{"formula": "cubic Co6In2CN", "sg": "Fm-3m, #225", "xc": "PBEsol", "bulk modulus [GPa]": 229}
{"formula": "hexagonal mercury monoxide", "case": "+3% biaxial strain in the (11-20) plane", "xc": "r2SCAN+D3(BJ)", "lowest optical phonon at the zone centre (negative if imaginary) [cm⁻¹]": 35.10}
{"formula": "monoclinic Li2Tl2STe3", "sg": "C2, #5", "case": "+1% biaxial strain in the (001) plane", "xc": "r²SCAN", "energy relative to the unstrained cell [meV/atom]": 0.783, "mean in-plane stress, positive in tension [GPa]": 0.399}
{"formula": "trigonal calcium magnesium telluride (Ca2MgTe3)", "sg": "P-3m1, #164", "xc": "LDA", "volume [Å³/atom]": 28}
{"formula": "cubic barium thorium fluoride (BaThF6)", "sg": "Fm-3m, #225", "xc": "HSE06", "energy of formation [eV/atom]": -4.2}
{"formula": "hcp Ru", "sg": "P63/mmc", "case": "+3% uniaxial strain along [0001]", "xc": "GFN1-xTB (tight binding)", "lowest optical phonon at the zone centre (negative if imaginary) [cm⁻¹]": 129.3}
{"formula": "Cu2ZnSnSe2S2", "sg": "Fmm2", "case": "1 + 1 superlattice", "xc": "PET-OMAD-S (machine-learned potential)", "mean lattice thermal conductivity at 300 K [W/(m K)]": 6.885, "mean lattice thermal conductivity at 300 K with a single isotope of each element [W/(m K)]": 7.022}
{"formula": "tetragonal molybdenum tungsten sulfide (MoW3S12)", "sg": "P4, #75", "xc": "r2SCAN+D3(BJ)", "volume [Å³/atom]": 24}